First-principles data

DFT-r2SCAN predicts that gold replacing magnesium in magnesium zinc selenide (MgZn7Se8) [F-43m] (chemically ordered alloy) has a nearest-neighbour Au–Se distance, charge state +1 of 2.54 angstrom, a Δr(Au) from the lattice site, q = +1 of 0.11 angstrom, a nearest-neighbour Au–Se distance, charge state 0 of 2.55 angstrom, a Δr(Au) from the lattice site, q = 0 of 0.07 angstrom, a nearest-neighbour Au–Se distance, charge state -1 of 2.54 angstrom and a Δr(Au) from the lattice site, q = -1 of 0.09 angstrom.